Within DFT-PBE, the (001) surface of FeB4 (Pnnm) (7.5 Å film) (remark: doubtful) is found to have a specific surface energy of 2.5 J m-2.
The (010) surface of orthorhombic Ag2SO4 (Fddd) (5.7 Å film) was studied in DFT-r2SCAN, where its specific surface energy equals 0.4 J m-2.
Within SevenNet-l3i5 (machine-learned potential), the (10-10) surface of CoZnTe2 (P-3m1) (14.5 Å film) is found to have a specific surface energy of 0.3 J m-2.
Within DFT-PBE, the (010) surface of ordered NiGe0.5Si0.5 (Pmn21, No. 31) (10.5 Å film) (remark: doubtful: it includes the strain energy of another functional's geometry) is found to have a specific surface energy of 1.6 J m-2.
The (11-20) surface of La1 Ni2 Si1 (R-3m, No. 166) (4.0 Å film) was studied in MACE-MPA-0 (machine-learned potential), where its specific surface energy equals 1.3 J m-2.
Within DFT-PBEsol, the (100) surface of molybdenum diphosphide (C2/m, No. 12) (7.4 Å film) is found to have a specific surface energy of 1.7 J m-2.
Within DFT (LDA), the (001) surface of ruthenium aluminide (P213, No. 198) (7.1 Å film) is found to have a specific surface energy of 2.5 J m-2.
The (11-20) surface of ordered In0.4Ga0.2Al0.4P (R3m, No. 160) (8.0 Å film) was studied in BLYP (remark: doubtful: it includes the strain energy of another functional's geometry), where its specific surface energy equals 0.5 J m-2.
The (111) surface of tungsten (Im-3m, No. 229) (6.4 Å film) was studied in DFT-r2SCAN, where its specific surface energy equals 4.0 J m-2. In the lab, W (Im-3m) shows a mean surface energy of 2.9 J/m² (crystal-vapour).
Within DFT-r2SCAN, the (010) surface of marcasite-type ruthenium diantimonide (6.7 Å film) is found to have a specific surface energy of 1.1 J m-2.
Within DFT-PBE, the (11-20) surface of Al3 Cu1 Ni1 (P3m1, No. 156) (6.1 Å film) (remark: doubtful: it includes the strain energy of another functional's geometry) is found to have a specific surface energy of 1.4 J m-2.
Within PET-OMAD-S (machine-learned potential), the (11-20) surface of LiCuPb (P63/mmc) (9.3 Å film) is found to have a specific surface energy of 0.7 J m-2.